r2SCAN run on ordered KSn2Se2.5S1.5 (space group P1) finished: volume = 32.2 Å³ per atom
HSE06 run on CdTiAlGa (space group Pmm2) finished: computed band gap = 0.00 eV
PBEsol+SOC run on SrCo2Ga2 (space group P4/nmm) finished: density of states within about 0.2 eV of the Fermi level = 0.647 states/eV per atom
r2SCAN run on V6WSi (space group Pm-3) finished: lattice constant a = 4.758 Å